First-principles data

Compound  Space group  Theory  Density [g/cm³]  Energy above competing phases [meV/atom]  Cohesive energy [eV/atom]  States at Fermi level [per eV per atom]
Nb5Te4  I4/m, No. 87  r2SCAN meta-GGA  8.11  17  5.03  0.57